crystal & symmetry & system & theory & remark & result \\
\hline
Rh & Fm-3m & W on Rh's site & r²SCAN & - & Ω_rel (supercell size: 216 sites) 1.9 Å³; d_min(defect–Rh) 2.67 Å; Bader charge on the W point-defect atom 1.19 e \\
cation–anion co-doped tetragonal HfO2 (P42/nmc) with Ta on 3.12% of cation sites and N on 1.56% of anion sites & - & σ = 0, single SQS configuration, Hf31TaO63N & r²SCAN+rVV10 & the tetragonal cell is distorted, and is tetragonal only on average; the cell is held, and may deform if free; the atoms moved further after the cell was relaxed, which leaves some stress & average Born effective charge of Ta 5.91 e; average Born effective charge of Hf 5.23 e; average Born effective charge of O -2.62 e; average Born effective charge of N -3.13 e \\
bare Ru(0001) & - & reaction HfCp(OMe)3 → C8H13HfO3* + H* (by C-H scission; HfCp(OMe)3 = (cyclopentadienyl)trimethoxohafnium) at a full inhibitor layer of aniline (bound by aniline → C6H6N* + ½ H2; 1.9 per nm²), 1.57 nm² cell, gas at 10 Pa & transition-state theory on rev-vdW-DF2//r²SCAN+rVV10 & not checked against measurements; with estimated vibrations & activation energy of the reaction from the adsorbed state, from the local Arrhenius slope at 250 °C 0.40 eV; log10 of the rate constant from the adsorbed state in s⁻¹ at 250 °C 9.3; base-10 logarithm of the reverse rate coefficient in s⁻¹ at 250 °C 5.5; log10 of the reactive sticking probability at 250 °C -5.2 \\
β-Si3N4 (0001) surface with NH2 and NH densities of 6.0 and 6.0 nm⁻², respectively & - & reaction N-H* + Si(nPr)Cl3 → N-Si(nPr)Cl2* + HCl (first ligand exchange), slab model with a 1.50 nm² lateral cell & HSE06-D3(BJ)//r²SCAN+rVV10 & r2SCAN+rVV10 missed its lab check on barriers & ΔE‡ (from the adsorbed state) 0.51 eV; ETS − E(separated reactants) -0.11 eV \\
cubic Cu & Fm-3m & interstitial O paired with Ni substituting for Cu, 108-atom host supercell & PBEsol on rescaled r²SCAN geometries & not checked against measurements; only an order of magnitude, with no vibrational entropy & log10 of the equilibrium association constant K = [XY]/([X][Y]) in dilute solution at 100 °C (pair and free-solute concentrations per host atom) 1.8; log10 of the equilibrium association constant K = [XY]/([X][Y]) in dilute solution at 400 °C (pair and free-solute concentrations per host atom) 1.3 \\
amorphous SiO2 with 4.1 OH per nm² & - & band of the umbrella of CH3 bonded to Si (one mode per cell) at the reacting site after the step O-H* + SiMe2(NMe2)2 → O-SiMe(NMe2)2* + CH4, 1.5 nm² cell & r²SCAN+rVV10 & not checked against measurements; one small patch, and a learned potential made the glass; the product may have lower forms & infrared band strength per cell for out-of-plane polarisation 14 km/mol \\
gaseous Sb(OMe)2 & - & name: dimethoxoantimony & ωB97M-V//ωB97X-D3(BJ) & - & Sb 5p contribution to the orbital from which the electron is removed in vertical ionisation 84 %; O 2p contribution to the orbital from which the electron is removed in vertical ionisation 12 %; RMS radius of the vertically ionized orbital 1.8 Å \\
interstitial H in amorphous InGaZnO4 of low density (5.53 g/cm³) & - & charge +1, as a hydroxyl whose O is bonded to In at 2.06 Å, In at 2.10 Å, with the next O 1.81 Å from H & r²SCAN & a learned potential made the glass; this method's wavenumbers just missed their lab check & harmonic ν(O-H) 3270 cm^-1; R_O-H 0.988 Å; Bader charge of H 0.63 e \\
Si3N4 on the polar faces of Al0.25Ga0.75N & - & Si atom (bonded to 1 H at 1.47 Å and 3 N at 1.69 to 1.74 Å; 5.1 Å into the amorphous Si3N4 from the interface at the N face (000-1) of Al0.25Ga0.75N) in a stack & HSE06 & one small model of the interface & ground-state Si partial charge from intrinsic atomic orbitals 1.24 e \\
Ti(CH3NCH2)(N(CH3)2)2Cp adsorbed on Al-terminated γ-TiAl(110) & - & - & rev-vdW-DF2 & this method missed its lab check & ΔE_form (ref. Ti(s), CH4(g), NH3(g), H2(g)) 8.68 eV \\
cubic TiN (titanium nitride) & Fm-3m & free-standing [111] nanowire (d = 0.79 nm), 38 atoms/cell, cell formula Ti19N19 & r²SCAN & not checked against measurements; magnetic here, unlike the bulk, perhaps spuriously & E − E_bulk per atom at 0 K 0.933 eV/atom; excess energy normalized by the nominal surface area at 0 K 3.12 J m-2 \\
gaseous GaOF⁻ & - & doublet, anion of: fluorooxogallium & ωB97X-D3(BJ) & - & harmonic vibrational frequency of mode 1 of 3 (ascending order) 189 cm^-1; harmonic vibrational frequency of mode 2 of 3 (ascending order) 505 cm^-1; harmonic vibrational frequency of mode 3 of 3 (ascending order) 755 cm^-1 \\
Chevrel-phase AgMo6S8 & - & after r2SCAN structural relaxation & PBEsol + Boltzmann transport with a constant relaxation time & the same calculation in r2SCAN missed its lab check on Hall coefficients for a constant mean free path & initial slope dρ_H/dB of the ordinary Hall resistivity for B ∥ a at 295 K (negative if electron-like) -1.70 ×10⁻¹⁰ m³/C; ordinary part of the weak-field Hall coefficient at 295 K for H//c (RH < 0 if electron-like) -1.33 ×10⁻¹⁰ m³/C; direction-averaged initial slope dρ_H/dB of the ordinary Hall resistivity at 295 K (negative if electron-like) -1.57 ×10⁻¹⁰ m³/C \\
F-covered Al(110) at a coverage of 8.9 F atoms/nm², starting from the clean surface & - & reaction HF(g) → F(surface) + 1/2 H2(g), periodic surface cell, 0.90 nm² in area & r²SCAN+rVV10 & this method missed its lab check; a rebuilt layer, which a real surface needn't reach & average reaction energy from zero to this coverage -1.97 eV \\
amorphous In-Ga-Zn oxide (In:Ga:Zn = 4:1:1) & - & O atom (bonded to 3 In; 3.14 Å from the defect) at interstitial H (charge -1; as a hydroxyl; nearest metals Ga at 2.5 Å, Zn at 2.7 Å, In at 2.7 Å, Zn at 3.1 Å and In at 3.2 Å) & LAK on r²SCAN geometries & such values missed their lab check; a learned potential made the glass; it may ionize in a larger cell; metals trap two of the electrons, and in HSE06 such forms are almost never as stable as charge +1 & C_Q (e²qQ/h) of ¹⁷O 5.82 MHz \\
H2O2 + SiH(OH)(GeH3)2 → H2O + Si(OH)2(GeH3)2 (in water) & - & undissociated species, c = 1 mol/L, pure H2O as implicit solvent only & r²SCAN-D4/SMD//B3LYP-D4 & checked against only a few measurements & ΔG of reaction (25 °C) -428.4 kJ mol⁻¹ \\
the aqueous cleavage of the Si-C bond of SiF3-CH2CH2SiH3 (a cluster model of SiC or SiCO) by water & - & 3 further explicit waters, in pure water, an alternative to the lowest path found, associative path & r²SCAN-D4/SMD//B3LYP-D4 & this method missed its lab check & Gibbs free energy barrier at 25 °C (largest rise from the reactants or any preceding minimum) 128.9 kJ mol⁻¹ \\
initially bare Mo(100), after adsorbing 2.5 N per nm² & - & 0.79 nm² cell & r²SCAN+rVV10 & from a provisional projection; r2SCAN+rVV10's magnetism here may be an artefact & ICOHP_avg,before of retained Mo–Mo back bonds for surface Mo that ends up bonded to 1 added N -2.15 eV; final-state average ICOHP of the unbroken back bonds to Mo of surface Mo atoms having 1 added N neighbors -1.84 eV \\
dissociative electron attachment to gas-phase PHCl yielding PH⁻ + Cl & - & - & r²SCAN-D4//ωB97X-D3(BJ) & not checked against measurements & thermochemical threshold at 0 K 2.40 eV \\
vacuum-separated Hf0.5Zr0.5O2 (100) slab containing 6 cation planes and constructed from the non-centrosymmetric orthorhombic structure (space group Pca2_1) & - & each surface takes up 1 O as peroxide per 26 Å² cell, polar direction c, Hf and Zr ordered in alternate layers & HSE06 on r²SCAN+rVV10 geometries & this method missed its lab check; the k-mesh can miss a band edge & bulk-referenced ionization potential of the positively polarized surface 8.41 eV; ionisation energy I from bulk Ev at the surface with negative bound charge 8.60 eV \\
NiSi & Pnma & dissolved Au, rich limits set by the pure elements or spontaneous vacancies, ignoring other compounds & r²SCAN & this method missed its lab check & Q (V_Si mechanism, equilibrium, Ni-rich, from the most stable site) 2.10 eV; equilibrium activation energy Q for diffusion via Si vacancies in the Si-rich limit, measured from its lowest-energy site 3.75 eV \\
amorphous multicomponent oxide with In, Ga and Zn cations in a mole ratio of 3:1:1 & - & O atom (of a hydroxyl; neighbours Ga at 2.04 Å (which has 5 O), In at 2.28 Å (5 O), In at 2.34 Å (6 O); H at 0.979 Å; 0.98 Å from the defect) at interstitial H (charge +1; as a hydroxyl; nearest metals Ga at 2.5 Å, Zn at 2.6 Å, In at 2.7 Å, In at 2.9 Å and In at 3.1 Å) & HSE06 on r²SCAN geometries & such values missed their lab check; a learned potential made the glass & C_Q (e²qQ/h) of ¹⁷O -5.65 MHz; electric field gradient asymmetry parameter 0.66 \\
amorphous Ta2O5 with 4.7 OH/nm² & - & H2 adsorbed on a full inhibitor layer of bis(dimethylamino)dimethylsilane (bound by SiMe2(NMe2)2 + H* → SiC4H12N* + C2H7N; 3.1 per nm²), 1.27 nm² of surface per supercell & transition-state theory on rev-vdW-DF2//r²SCAN+rVV10 & r2SCAN+rVV10 missed its lab check on layers' densities and losses; one patch of a glass that a learned potential made; the slab has a lower form & decadic logarithm of the molecular desorption rate constant in s⁻¹ at 150 °C 11.9; decadic logarithm of the molecular desorption rate constant in s⁻¹ at 250 °C 11.8; decadic logarithm of the molecular desorption rate constant in s⁻¹ at 350 °C 11.7; decadic logarithm of the molecular desorption rate constant in s⁻¹ at 450 °C 11.7 \\
c-BN & - & Zn substitutional on B, defect charge -1, concentration 1e20 cm⁻³, carrier-phonon scattering not included & PBEsol (partly with r²SCAN force constants) + T-matrix and Boltzmann transport & the same calculation in r2SCAN missed its lab check on dopants that give free carriers & lattice thermal conductivity at 300 K with defect scattering from the mass difference only 374 W m-1 K-1 \\
amorphous HfO2 with 6.7 OH/nm² & - & reaction O-H* + Hf(NMe2)4 → O-Hf(NMe2)3* + HNMe2 (Hf(NMe2)4 = tetrakis(dimethylamido)hafnium) at a full inhibitor layer of methanethiol (bound by MeSH + OH* → CH3S* + H2O; 3.3 per nm²), less one molecule per cell,, at a gas pressure of 10 Pa, in a 1.19 nm² simulation cell & transition-state theory on rev-vdW-DF2//r²SCAN+rVV10 & not checked against measurements; one patch of a glass that a learned potential made; with estimated vibrations & log10 of the rate constant from the adsorbed state in s⁻¹ at 250 °C 12.8; log10 of the reactive sticking probability at 250 °C -0.1 \\
formation of SiCl2* and an adsorbed fluorine atom from SiCl2F* on silicon-terminated C49-type TiSi2(021) (Miller indices for a < c < b) & - & - & harmonic transition-state theory on optB88-vdW//rev-vdW-DF2 & the same calculation in rev-vdW-DF2 missed its lab check on barriers & base-10 logarithm of the forward reaction rate constant in s⁻¹ at 200 °C 4.0; base-10 logarithm of the forward reaction rate constant in s⁻¹ at 300 °C 5.6; base-10 logarithm of the forward reaction rate constant in s⁻¹ at 400 °C 6.7; log10 of the reverse rate coefficient in s⁻¹ per surface site at 300 °C, for unit coverages of the reacting species 5.9 \\
reaction of SiF3–OSi(OSiH3)3 (model compound for SiO2) with HF and the H3O⁺ ion that cleaves the Si–O linkage in water & - & 3 extra explicit H2O, [preassociated etchant] = 1 M, associative mechanism & LC-ωPBE-D3(BJ)/SMD//B3LYP-D4 & this method missed its lab check & Gibbs free energy of the fourth transition state (Si-O bond cleavage) relative to the separated reactants at 25 °C 52.1 kJ mol⁻¹; Gibbs free energy of the product complex relative to the separated reactants at 25 °C 35.2 kJ mol⁻¹ \\
gaseous Al(acac)2 & - & name: bis(acetylacetonato)aluminium & B2GP-PLYP-D3(BJ)//ωB97X-D3(BJ) & not checked against measurements & vertical IP 4.77 eV; adiabatic ionisation potential (AIP) 4.43 eV \\
amorphous In2O3 & - & defect-free, quenched sample 4 & LAK ΔSCF on r²SCAN geometries & such values missed their lab check; a learned potential made the glass & change in the average core-level separation Eb(O 1s) − Eb(In 3d) compared with the In2O3 crystal -0.11 eV \\
3C-SiC & F-43m & Zn substitutional on C, q = +4, Zn relaxed into a vacancy–Zn_i-like complex, phonon–electron scattering omitted, n_def = 1 × 10^20 cm^-3 & HSE06 (partly with r²SCAN force constants) + T-matrix and Boltzmann transport & the same calculation in r2SCAN missed its lab check on dopants that give free carriers; the defect's scattering is probably a little low; from a small supercell, whose images affect the defect strongly & mean phonon scattering rate at 2 THz due solely to defect-induced IFC changes 0.55 ns⁻¹; mean phonon scattering rate at 3 THz due solely to defect-induced IFC changes 3.9 ns⁻¹; mean phonon scattering rate at 4 THz due solely to defect-induced IFC changes 25 ns⁻¹; mean phonon scattering rate at 6 THz due solely to defect-induced IFC changes 300 ns⁻¹; mean phonon scattering rate at 8 THz due solely to defect-induced IFC changes 160 ns⁻¹; mean phonon scattering rate at 12 THz due solely to defect-induced IFC changes 140 ns⁻¹ \\
gas-phase dissociative electron attachment e⁻ + CMe4 → CH2tBu⁻ + H & - & parent molecule: neopentane & CCSD(T)//ωB97X-D3(BJ) & not checked against measurements & thermochemical threshold at 0 K 4.20 eV \\
non-polar orthorhombic (Pbcn) HfO2 with uncompensated vacancies on 3.12% of the O sites & - & lattice-matched to the (001) plane of the polar phase at 0% biaxial strain, in its own lowest-energy orientation, Hf32O62 supercell & r²SCAN+rVV10 & - & volume per cation 36.62 Å³; σin-plane, mean (+ tensile, − compressive) 5.0 GPa \\